GaIn2P2As in Cm was studied in hybrid DFT (HSE06), where its separation of the closest pair of atoms equals 2.367 Å.
Ni6Fe6CoMn3 in I4mm was studied in DFT (r2SCAN), where its E_f equals -0.06 eV atom⁻¹.
A Cd_Zn center in ZnCaTeO5 in C2/c (1 of 4 replaced) was studied in DFT (r2SCAN) (remark: doubtful), where its a-axis lattice constant equals 6.770 Å.
A Va_S^{0} center (site 4 of 4) in ZnCd5S4Se2 in P3m1 (36 atoms per supercell) was studied in DFT (r2SCAN), where its avg. 1NN radial relaxation around the defect (+ outward, − inward) equals -0.418 Å and its maximum atomic displacement in the host lattice equals 0.789 Å.